## PtSc<sub>2</sub>Sn (P2<sub>1</sub>/m, monoclinic), V<sub>Sc</sub>[0] defect (next to 4 Pt, 5 Sc and 3 Sn), calculated in a cell of 32 atoms
DFT-r2SCAN results
mean outward NN displacement Δr around the defect: -0.069 Å
maximum host-atom displacement: 0.261 Å

## Cu<sub>2</sub>HfPd<sub>5</sub> (C2/m, monoclinic), V<sub>Pd</sub>[0] defect (next to 4 Cu, 2 Hf and 6 Pd), calculated in a cell of 32 atoms
DFT-r2SCAN results
mean outward NN displacement Δr around the defect: -0.053 Å
maximum host-atom displacement: 0.125 Å

## PdSSn (Pca2<sub>1</sub>, orthorhombic), S<sub>Pd</sub>[0] defect, calculated in a cell of 24 atoms
DFT-r2SCAN results
mean outward NN displacement Δr around the defect: 0.172 Å
maximum host-atom displacement: 0.245 Å

## As<sub>2</sub>CuMn<sub>2</sub>O<sub>8</sub> (P-1, triclinic), V<sub>O</sub>[0] defect (site 4 of 4), calculated in a cell of 26 atoms
DFT-r2SCAN results
mean outward NN displacement Δr around the defect: -0.352 Å
maximum host-atom displacement: 0.359 Å

## Ag<sub>8</sub>Ga (I4/mmm, tetragonal), V<sub>Ag</sub>[0] defect (next to 10 Ag and 2 Ga), calculated in a cell of 27 atoms
DFT-r2SCAN results
mean outward NN displacement Δr around the defect: -0.045 Å
maximum host-atom displacement: 0.108 Å

## Al<sub>4</sub>Ga<sub>4</sub>SSe<sub>7</sub> (P3m1, trigonal), V<sub>Ga</sub>[0] defect (site 1 of 4), calculated in a cell of 48 atoms
r²SCAN+D3(BJ) results
mean outward NN displacement Δr around the defect: -0.678 Å
maximum host-atom displacement: 1.380 Å

## S<sub>7</sub>SeSn<sub>3</sub>Ti (R3m, rhombohedral), V<sub>S</sub>[0] defect (site 2 of 3), calculated in a cell of 24 atoms
DFT-r2SCAN results
mean outward NN displacement Δr around the defect: 0.172 Å
maximum host-atom displacement: 0.506 Å

## AgPd<sub>2</sub>Se<sub>4</sub> (Fd-3m, cubic), Ag<sub>Se</sub>[0] defect, calculated in a cell of 56 atoms
DFT-r2SCAN results
mean outward NN displacement Δr around the defect: 0.144 Å
maximum host-atom displacement: 0.516 Å